Crystal & Space group & System & Functional & Remark & Result \\
\hline
TiSiO4 & I-4 & - & DFT (PBE) & - & formation enthalpy -2.92 eV per atom \\
tetragonal zinc lead sulfide (ZnPbS$_{2}$) & P4mm & - & rev-vdW-DF2 & - & a-axis length 4.851 Å; unit-cell edge length c 3.855 Å; ρ 6.164 g/cc; mean nearest-neighbour distance 2.559 Å; shortest Pb–neighbor distance in the first coordination shell 2.958 Å; longest Pb bond length in the first coordination shell 3.249 Å \\
B2 rhodium aluminide & Pm-3m & - & DFT (LDA) & - & c$_{44}$ 119.2 GPa; Poisson's ratio (Hill) 0.305; longitudinal wave velocity of the polycrystalline aggregate 6.521 km s⁻¹; polycrystalline shear wave velocity 3.452 km s⁻¹; θ$_{D}$^el 489.5 K \\
tungsten sulfoselenide (WSeS) & - & 2D sheet, uniaxially strained by +2.25% along a shortest lattice vector, transverse dimensions unchanged & DFT (PBE) & doubtful & conduction band minimum below the vacuum level 3.76 eV \\
TaMoSe$_{3}$Te & - & 2D sheet & DFT (PBEsol) & doubtful & WF 5.44 eV \\
GeSi3C3Sn & Pm & - & DFT (r2SCAN) & - & average DOS within approximately ±0.2 eV of the Fermi level 0.068 states/eV per atom \\
trigonal ordered Mg$_{0.25}$Cd$_{0.25}$Zn$_{0.5}$O & P3m1 & uniaxial [11-20] strain of -2% & PET-OMAD-S (machine-learned potential) & - & atomic volume 12.8 Å³/atom \\
monoclinic nickel cadmium telluride (Ni$_{3}$Cd$_{3}$Te$_{4}$) & Pm & -0.8% (010) biaxial strain & PET-OMat-S (machine-learned potential) & - & atomic volume 23.7 Å³/atom \\
InGa3O6 & R-3 & R-3 order with 50% unlike pairs & MACE-MPA-0 (machine-learned potential) & - & formation enthalpy -1.89 eV per atom \\
tetragonal strontium lithium manganese arsenide (SrLiMnAs$_{2}$) & I-4m2 & - & DFT (r2SCAN) & - & total magnetic moment per atom 0.80 μB/atom \\
trigonal indium gallium aluminum antimonide (InGaAlSb$_{3}$) & P3m1 & - & MACE-MPA-0+D3(BJ) (machine-learned potential) & - & bulk modulus B 52 GPa \\
hexagonal ordered In$_{0.5}$Ga$_{0.5}$S & P-6m2 & - & MACE-MPA-0+D3(BJ) (machine-learned potential) & - & c$_{44}$ 13.41 GPa; Poisson's ratio (Hill) 0.250 \\